First-principles data

wurtzite aluminium nitride, Ge_Al–Si_Al, charge -1, spin 1/2, about Cs symmetry, nucleus: N with 4 Al at 1.87 to 1.91 Å, 3.39 Å from the atom with the most spin, mean of 2 alike
functional: r2SCAN on HSE06 geometries
remark: this charge is never the stable one
CQ(¹⁴N): -0.15 MHz
Voronoi atomic spin population ρ: 0.034 electrons